First-principles data

Zn$_4$Cr$_3$Sb(P$_2$O$_7$)$_4$ [P1, #1] by r2SCAN+U, from the elastic constants -> longitudinal sound velocity v$_l$ (polycrystalline average) 5.60 km/s, polycrystalline shear wave velocity v$_s$ 3.06 km/s, Debye temperature θ$_D$ calculated from elastic constants 424 K
CaRhGe [P4/nmm, #129] by r2SCAN meta-GGA -> crystal density 5.91 g/cm3, formation energy with respect to competing phases 13 meV per atom, crystal binding energy relative to isolated atoms 4.62 eV/atom, density of states at the Fermi level 0.48 per eV per atom